At the r2SCAN level, BaCo10As6 (space group Pnma) shows an average QTAIM charge of Ba of 1.36 e, an average QTAIM charge of Co of 0.14 e and an average QTAIM charge of As of -0.46 e.
According to r²SCAN+rVV10, beta-AgI (space group P63mc, #186) has an electron mass m* in the basal (ab) plane of 0.21 mₑ and a c-axis electron effective mass of 0.20 mₑ. As measured, AgI (phase not stated) has an electron mass of 0.53 m_e (weighted average over directions).
According to r2SCAN, ScFe2Pd8 (space group C2/m, #12) has a magnetisation μ0M of 0.56 T and a spin polarization at the Fermi level of -46 %.
At the r²SCAN+rVV10 level, Rb3Ba2NpTe6 (space group C2/m, #12) shows a magnitude of the Np spin magnetic moment with spin-orbit coupling of 2.94 μ_B.
At the r2SCAN level, ScCo2BC (space group Cmcm) shows a color coordinate L* of 78, an a* of -1, a CIELAB b* (+ yellow, − blue) of 4 and a CIELAB chroma C* of 4.
At the r2SCAN level, TaRu3 (space group P63/mmc, #194) shows an average volume of tantalum atoms by Bader partitioning of 12.3 Å3 and an average volume of ruthenium atoms by Bader partitioning of 15.3 Å3.
According to r²SCAN+rVV10, Cs4AuBr3 (space group Cmmm) has an E_hull of 60 meV/atom, a cohesive energy per atom of 2.99 eV/atom, a volumetric mass density of 4.30 g/cm³ and a formation enthalpy with spin-orbit coupling of -1.547 eV/atom.
At the r²SCAN+rVV10 level, K3Sm3HfS8 (space group R-3m, #166) shows a formation energy per atom of -2.09 eV/atom.
At the r2SCAN level, Y3Pt2Sn3 (space group P-62m) shows a real permittivity ε′ at 633 nm of -1.9 and an imaginary permittivity ε″ at 633 nm of 18.
At the r2SCAN level, Ca8PtN4 (space group F-43m) shows a volume per atom of 22.6 Å³ per atom.
At the r2SCAN level, MnPdPtGa (space group I-4m2) shows a Fermi-level density of states of 0.29 per eV per atom.
According to r2SCAN, La3Pt2Au4 (space group C2/m, #12) has a 5d-projected electron count per La site in the occupied bands of 2.1, a centroid of the occupied La 5d PDOS (EF = 0) of -3.05 eV, a 4f-projected electron count per La site in the occupied bands of 0.2, a centroid of the occupied La 4f PDOS (EF = 0) of -2.61 eV, a 5d-projected electron count per Pt site in the occupied bands of 9.0 and a centroid of the occupied Pt 5d PDOS (EF = 0) of -3.13 eV.